DFT results

crystal; space group; theory; result
ordered In₀.₅Ga₀.₅Bi; P4̄m2; DFT (LDA); calculated electronic band gap 0.00 eV
Pb₇SnSe₈; Fm3̄m; GW (G₀W₀@r2SCAN); calculated minimum direct band gap 0.173 eV